Computed values

We ran PBEsol on C2 Si1 Sn1 [P-4m2] and found that its lowest q = 0 optical phonon frequency ν_opt (minus sign if imaginary) is 230.2 1/cm, its average high-frequency dielectric constant is 8.505, its zero-frequency electronic refractive index (directional average) is 2.916 and its refractive index difference ne − no is 0.041.
When Li1 S1 Sc1 Te1 [Pmm2] ((001)-plane biaxial strain: -3%) is calculated with r²SCAN0 (remark: doubtful: the step to a band edge, which was taken from another method's bands, may not hold here), the calculated bandgap energy is 1.5 eV.
When Ag2 Cd1 Ge1 Se4 [Aem2] is calculated with PET-OMat-S (machine-learned potential), the Hill-averaged shear modulus GH is 13.63 GPa, the E_Hill is 37.15 GPa, the max. Γ phonon freq. (computed cell) is 254.2 1/cm and the energy relative to the ordered I-4 structure is 4.661 meV/atom.
When Sr2PbSnF8 [P4mm] is calculated with PBE+D3(BJ), the calculated density is 5.528 g/cm3, the average nearest-neighbor distance is 2.305 Å, the a-axis length is 4.401 Å, the c-axis lattice parameter is 10.13 Å and the mean radius of the first coordination shell around the strontium site is 2.757 Å.
When a sheet of TiSSe is calculated with revPBE, the work function Φ is 5.4 eV.
We ran PW91 on Ag2 Cu1 In1 [P3m1] and found that its density of states N(E) averaged over approximately EF ± 0.4 eV is 0.297 states/eV per atom.
We ran HSE06@PBE on Mg1 Se3 Zn2 [Imm2] and found that its calculated direct band gap is 2.707 eV.
When Mn1 O6 Sr2 Ti1 [P4/mmm] is calculated with PBEsol (remark: not the ground state; doubtful), the density of states N(E) averaged over approximately EF ± 0.2 eV is 0.090 states/eV per atom and the spin polarisation of the electronic states near the Fermi level is 94.79 %.
When Ge3 Si7 [R3m] is calculated with GFN1-xTB (tight binding), the polycrystalline transverse sound velocity is 3.748 km/s and the Debye temperature ΘD from the average sound velocity is 439.6 K.
We ran r2SCAN on HfSi2 [P6/mmm] (remark: doubtful: it includes the strain energy of another functional's geometry) and found that its relative energy vs. the Cmcm polymorph is 427.1 meV/atom.
When Co1 Hf2 Ni2 Si4 [Imm2] (at 6 GPa) is calculated with r2SCAN, the average volume per atom is 14 Å^3/atom.
When Ge1 Si7 [Pmm2] is calculated with PBEsol (remark: without LO-TO splitting), the top zone-centre optical mode is 501 1/cm.
When Hf3Si5C4Ge4 [Pm] is calculated with r2SCAN (remark: doubtful: it includes the strain energy of another functional's geometry), the E_form is 0.0 eV atom⁻¹.
We ran PBE on Al2 Pt1 Rh1 [P4/mmm] and found that its calculated density is 10.34 g/cm3, its average nearest-neighbor distance is 2.631 Å, its a-axis length is 3.120 Å, its c-axis lattice parameter is 5.807 Å and its mean distance d_avg of the 8 nearest atoms from the Pt site is 2.662 Å.
We ran HSE06 on Cu1 La1 O1 Se1 [P4/nmm] ((110)-plane biaxial strain: +2%) and found that its calculated bandgap energy is 2.6 eV. Experimentally, unstrained Cu1 La1 O1 Se1 (P4/nmm) has a band gap of 2.8 eV (direct).
We ran LDA on Ga4 S2 Se1 Te1 [P3m1] and found that its E_form is -0.6 eV atom⁻¹.